Calculated properties

Task: estimate the derived from HSE06 and from r2SCAN's bands fitted to HSE06's (with spin-orbit coupling) result for ordered Cd0.8Zn0.2Te (I-4) (temperature: 300, bands: hse06, carriers: electrons, doping: 19).
Answer: calculated E_g (with SOC) 1.39 eV
In the lab, Cd0.8Zn0.2Te (alloy, F-43m) shows an optical gap of 1.57 eV (300 K, transmission cut-on energy, optical transmission).